DFT results

exit-channel complex of the gas-phase IrCl(CO)₃ + BH₃ → IrH(CO)₃ + BH₂Cl ligand exchange, spin singlet by PBE0-D3(BJ)//ωB97X-D3(BJ) (remark: not checked against measurements) → H(298 K) − ΣH(free reactants, 298 K) -113.8 kJ mol⁻¹
monoclinic HfO₂ in #14, Tiᵢ center, total magnetic moment 0 μB for q = 0 and 1 μB for q = -1 by HISS (remark: the spin is unsure; a lower electronic state was found; such values missed their lab check) → Franck-Condon photoionization energy for electron release from charge -1 1.58 eV
Chevrel-phase LuMo₆Se₈, at the r2SCAN equilibrium geometry by PBEsol → ρ₀λ product along a (constant mean free path approximation) 101 ×10⁻¹⁶ Ω m², ρ₀λ product along c (constant mean free path approximation) 25.3 ×10⁻¹⁶ Ω m², ρλ (constant λ, from direction-averaged σ) 50.5 ×10⁻¹⁶ Ω m²
single-silanol-terminated (101) surface of α-cristobalite SiO₂ with a hydroxyl density of 4.9 nm⁻², etch step (*NH)SiF3 + HF(g) + H2O(g) → *NH2 + H2O(g) + SiF4(g) (HF breaking the last Si-N back bond, with H2O as the proton's relay), computational cell spanning 1.63 nm² in the surface plane by HSE06-D3(BJ)//r2SCAN+rVV10 (remark: not checked against measurements) → total adsorption energy of the two co-adsorbed reactants (negative for exothermic adsorption) -1.28 eV, ΔE (separated reactants → separated products) -0.54 eV, energy of the adsorbed products relative to the separated reactants -1.27 eV, E_des (both gaseous products together) 0.73 eV
NiSi in Pnma, free-standing 0.84 nm thick (001) film, 12 atomic layers, both faces Si-terminated and cut 0.59 Å above the next Ni layer, with 5.9 N atoms/nm² adsorbed in an ordered layer on the top face, 300 K, current along [100] by RPBE on rescaled r2SCAN geometries (remark: not checked against measurements) → ballistic Landauer conductance per unit width at μ − E_F = -0.2 eV 3.74 G₀/nm, ballistic Landauer conductance per unit width at μ − E_F = -0.1 eV 4.39 G₀/nm, ballistic Landauer conductance per unit width at μ − E_F = +0.1 eV 4.32 G₀/nm, ballistic Landauer conductance per unit width at μ − E_F = +0.2 eV 4.69 G₀/nm
sublimation 1/3 Ga3(C6H14Sb)3(Me)6(s) → GaC8H20Sb(g) (C6H14Sb has SMILES C[CH](C)[Sb-][CH](C)C), molecular crystal, SG P21/c, 4 f.u./primitive cell by r2SCAN-D4//rev-vdW-DF2 (remark: the same calculation in rev-vdW-DF2 missed its lab check on differences between like compounds) → sublimation energy excluding zero-point and thermal contributions 143.3 kJ mol⁻¹, heat of sublimation at 298 K (approximated as static energy − 2RT) 138.3 kJ mol⁻¹
Sr-substituted polar orthorhombic HfO₂ with Sr on 3.12% of cation sites and 1.56% of the O sites vacant to compensate it, (001) film with ε_xx = ε_yy = +1% in the film plane, one quasirandom Hf₃₁SrO₆₃ supercell, monodomain, index 1 for the long axis, index 3 for the polarization direction relative to fluorite by r2SCAN+rVV10 (remark: not checked against measurements) → elastic constant C44 92 GPa, elastic constant C55 82 GPa, elastic constant C66 117 GPa
clean Si(111)-2×2 with adatoms, reaction SnH4(g) → SnH3* + H* (dissociative adsorption; SnH3 goes to the Si adatom and H to the Si rest atom) at an adatom and the nearest rest atom (bare Si and bare Si), 1.54 nm² cell by rev-vdW-DF2//r2SCAN+rVV10 (remark: r2SCAN+rVV10 missed its lab check on barriers; a barrierless path may exist; a lower path may exist; other bonds change too; the product isn't quite the equation's) → reverse barrier height E_b,rev 1.00 eV
Al₃Zr₄ in #191, off-center C on the Zr site, Zr 2e site by PBEsol (remark: not checked against measurements; a host atom left its site as it relaxed) → relative formation energy of C (most stable site = 0) under extreme Zr-rich conditions, at which a native defect forms at no energy cost 1.67 eV, relative formation energy of C (most stable site = 0) under extreme Al-rich conditions, at which a native defect forms at no energy cost 0.48 eV, defect formation energy relative to the lowest-energy C site, with chemical potentials halfway between their extremes 1.08 eV
H adatom on Rh(111) precovered with 4.0 CO per nm², 1.01 nm² of surface per periodic cell by optB88-vdW//rev-vdW-DF2 (remark: the same calculation in rev-vdW-DF2 missed its lab check on clean surfaces) → E_f [reference species: H₂(g)] -0.43 eV, shift in adsorption energy vs. the clean surface (positive if weaker) 0.03 eV
inward diffusion of O at the Si-terminated C54-TiSi2(111) surface, axes a < b < c, the most weakly bound atom of an adsorbed layer of 10.3 O atoms/nm² (7 per cell), with the others left on the surface, from its most stable site on the surface to that up to 2.15 Å deep by r2SCAN+rVV10 on rescaled rev-vdW-DF2 geometries (remark: not checked against measurements; the clean surface is partly reconstructed; metastable, as a structure with one of the layer's atoms under the surface lies lower) → overall electronic energy barrier (w/o ZPVE) 3.00 eV
ionization of [Ir(OH)₄(H₂O)₂] in water to its conjugate base [Ir(OH)₅(H₂O)]⁻ and H⁺ by PBE0-D3(BJ)/SMD//B3LYP-D4 with 12 explicit outer waters (remark: the same calculation in ωB97M-V/SMD missed its lab check; the method's mean absolute error on like measurements is 2.2 log units) → dissociation constant (pKa, 25 °C) 5.2